r²SCAN+rVV10 run on Pnma NiGe(001) on R-3c Ga2O3(01-12) (remark: this method failed a lab check: work of separation) finished: work of separation = 1.43 J/m²
r²SCAN+rVV10 run on cubic LiF(100) grown on cubic Ar(100) finished: work of separation = 0.0804 J/m², shortest distance across = 3.63 Å, interface dipole = -0.0778 eV
r²SCAN+rVV10 run on I4/mcm Cr5B3(101) on P43212 ZnP2(001) (remark: this method failed a lab check: work of separation) finished: work of separation = 2.45 J/m²
r²SCAN+rVV10 run on orthorhombic Ag2BaSnSe4(001) grown on cubic BN(110) finished: work of separation = 0.422 J/m², shortest distance across = 2.24 Å, interface dipole = -0.914 eV